DFT results

With r2SCAN+rVV10, we obtain for a surface Ta atom (bonded to 10 Ta, and to O of the adsorbate; 0.1 Å above the adsorbate-free surface's top heavy atom; one of 2 alike) beside reacted OH (split into O (on Ta) and H (on Ta)) on clean Ta(110) surface (θ = 0.81 nm⁻²) (remark: other products may be lower) a shortest bond length Ta-Ta of 2.79 Å, a longest bond length Ta-Ta of 3.47 Å and a bond length Ta-O (to the adsorbate) of 2.06 Å.